Calculated properties

r2SCAN run on Ru5Sc2B2As (P4/mbm, tetragonal) finished: NN Ru–B separation = 2.20 Å, NN Ru–As separation = 2.57 Å, NN Sc–B separation = 2.68 Å
r2SCAN run on Ni6CrMg (P4/mmm, tetragonal) finished: ε″ (interband, 3 eV) = 13, ε″ (interband, 5 eV) = 6.5
r2SCAN run on AuAgO2 (I4_122, tetragonal) finished: λ at the reflectance dip = 570 nm, reflectance at the local minimum of the reflection spectrum = 17 %
r2SCAN run on CaYMgIn (F-43m) finished: ⟨q_Bader⟩(Ca) = 1.27 e, ⟨q_Bader⟩(Y) = 1.22 e, ⟨q_Bader⟩(Mg) = -0.23 e, ⟨q_Bader⟩(In) = -2.26 e
r2SCAN+rVV10 run on ordered RuBr0.5Cl2.5 (Pmmn, orthorhombic) finished: NN Ru–Cl separation = 2.35 Å, NN Ru–Br separation = 2.48 Å
r2SCAN+rVV10 run on VSrRbSe4 (P2_1/m, monoclinic) finished: hole eff. mass (b direction) = 0.42 m_0, hole band mass in a direction inclined at 3° to [100] = 2.8 m_0, hole effective mass at 3° from the c* axis = 33 m_0
r2SCAN run on Sc3PTe2 (C2/m, monoclinic) finished: calculated energy band gap = 0.0 eV
r2SCAN+rVV10 run on DySm3Tl4S8 (R-3m, rhombohedral) finished: E_f = -1.7 eV per atom
r2SCAN+U shifted to the HSE06 gap run on MnCeRb2O4 (P2/m, monoclinic) finished: E_onset (direct absorption, α = 1/μm) = 3.04 eV, calculated excess of the optical onset over the energy gap = 0.13 eV, E_onset (direct absorption, α = 10/μm) = 4.75 eV, absorption coefficient at 589 nm from direct transitions = 0.00 per μm, theoretical maximum power conversion efficiency of a 0.5 μm thick solar cell from direct absorption = 4.3 %
r2SCAN run on Cu2Ca2SbP (P-6m2, hexagonal) finished: DOS at E_F = 0.073 per eV per atom
r2SCAN run on Ba2Sr3Ca2 (C2/m) finished: mean atomic volume = 55 Å^3/atom
r2SCAN run on TiNb6Mo3 (P21/m) finished: Ti-3d N(E_F) per eV per Ti atom = 1.39, Nb-4d N(E_F) per eV per Nb atom = 0.76, Mo-4d N(E_F) per eV per Mo atom = 0.62
r2SCAN run on Cs6Au4H (P4/mnc) finished: Cs 5p orbital occupancy per atom = 6.0, normalized first moment of the occupied Cs 5p projected density of states about E_F = -10.71 eV, Au 5d orbital occupancy per atom = 9.9, normalized first moment of the occupied Au 5d projected density of states about E_F = -4.13 eV, H 1s orbital occupancy per atom = 1.6, normalized first moment of the occupied H 1s projected density of states about E_F = -2.93 eV
r2SCAN run on Zn3Ir2Ca4 (C2/m, monoclinic) finished: Ir 5d orbital occupancy per atom = 8.8, normalized first moment of the occupied Ir 5d projected density of states about E_F = -2.12 eV, Zn 3d orbital occupancy per atom = 10, normalized first moment of the occupied Zn 3d projected density of states about E_F = -7.14 eV
r2SCAN run on BaHfF6 (Fm-3m) finished: Ba 5p orbital occupancy per atom = 5.9, occupied Ba 5p band center relative to the valence band maximum = -7.88 eV, Hf 5d orbital occupancy per atom = 1.4, occupied Hf 5d band center relative to the valence band maximum = -1.76 eV, F 2p orbital occupancy per atom = 5.7, occupied F 2p band center relative to the valence band maximum = -0.85 eV
r2SCAN run on Au2CuPd (P4/mmm, tetragonal) finished: DOS at the Fermi level (SOC included) = 0.30 per eV per atom
r2SCAN run on Ga2Pt2Ca3 (Pbcm, orthorhombic) finished: calculated fundamental gap including spin–orbit effects = 0.00 eV
r2SCAN+U run on Ba3NiOs2O9 (P-3m1) finished: energy above the ground-state hull = 0.0 meV per atom, ρ = 8.42 g cm⁻³, formation energy with SOC = -2.168 eV per atom
r2SCAN run on Al5Ni2Y (Immm, orthorhombic) finished: perceptual lightness L* = 81, CIELAB a* = -3, CIELAB b* = 0.00, CIE 1976 a,b chroma = 3
r2SCAN run on Sn3Rh9Y3B2 (P-62m, hexagonal) finished: DOS at E_F = 0.31 per eV per atom
r2SCAN+rVV10 run on RbSrGeCl5 (C2/c) finished: energy separation between the two highest valence bands = 0.00 eV
r2SCAN run on Pd4YAs2 (P4_2/mnm, tetragonal) finished: modulus of rigidity (G) = 37.7 GPa, Young's modulus E = 104 GPa, Poisson's ratio (μ) = 0.38, ρ = 9.21 g cm⁻³, bulk modulus of elasticity = 144 GPa, A^U = 0.32
r2SCAN run on Pd3CaP2 (C2/m, monoclinic) finished: NN Pd–P separation = 2.30 Å, NN Ca–P separation = 2.94 Å, NN Ca–Pd separation = 3.01 Å
r2SCAN+U run on FeCm2SbO7 (Imma, orthorhombic) finished: ⟨V_Bader⟩(Fe) = 8.0 Å^3, mean Bader volume per curium atom = 16.7 Å^3, ⟨V_Bader⟩(Sb) = 9.1 Å^3, ⟨V_Bader⟩(O) = 13.0 Å^3